Simulation summary

| Formula | Symmetry | Method | V/N [Å^3/atom] |
|---|---|---|---|
| RbFeF3 | Pm-3m | DFT (r2SCAN) | 14 |
| Cd<sub>2</sub>Na<sub>2</sub>O<sub>3</sub> | I4<sub>1</sub>md | r²SCAN+U | 15 |